PET-OMAD-S (machine-learned potential) run on Ag4CdHgBr8 (space group Amm2) finished: mean atomic volume = 31.0 Å3/atom
PET-OMat-S+D3(BJ) (machine-learned potential) run on ordered K0.4Li0.6I (space group C2/m), Zn substitutional on Li (Zn(Li)) (4-fold site), substitution level 1/9 finished: energy of substitution = 2.97 eV
HSEsol run on Ba2MgAu6Si (space group R-3m), (10-10) surface, 7.8 Å film (remark: doubtful: it includes the strain energy of another functional's geometry) finished: surface formation energy = 0.72 J/m²
DFT-LDA run on BaMgZnGa2 (space group I-4m2) (remark: doubtful: it includes the strain energy of another functional's geometry) finished: heat of formation = -0.34 eV per atom
HSE06 hybrid DFT run on thallium chloroplatinate (Tl2PtCl6) (space group Fm-3m), (111) surface, film 22.4 angstroms in thickness finished: E_vac − E_VBM = 7.64 eV
DFT (PBEsol) run on ordered Hf1.5Zr0.5O (space group C2/m) finished: heat of formation = -1.84 eV per atom
r2SCAN meta-GGA run on Fe2Pt2PdNi3 (space group C2/m) finished: magnetization M = 1.27 μB per atom
r2SCAN meta-GGA run on V8Ni (100) (space group I4/mmm), film 8.7 angstroms in thickness (remark: doubtful: the cells may be in different spin or electronic states, so their differences needn't come from the stated change) finished: density of states N(E) averaged over approximately E_F ± 0.2 eV = 1.370 states/eV per atom
MACE-MPA-0 (machine-learned potential) run on V2Ni3 (space group Cmcm), (100) surface, 12.6 Å film finished: surface formation energy = 2.31 J/m²
HSEsol run on LaAgCu (space group C2/m), (001) surface, 11.5 Å film finished: calculated E_gap = 0.00 eV
r2SCAN meta-GGA run on Ba3ScTi2O9 (space group P-3m1), Sn substitutional on Ti (Sn(Ti)), substitution level 1/4 (remark: doubtful) finished: energy of substitution = 4.74 eV
r2SCAN meta-GGA run on Ti3Nb2CN4 (space group I4mm), neutral Ti vacancy (site 3 of 3), 50-atom cell finished: average outward relaxation of the first-neighbor shell around the defect = 0.076 Å, largest displacement of a host atom = 0.147 Å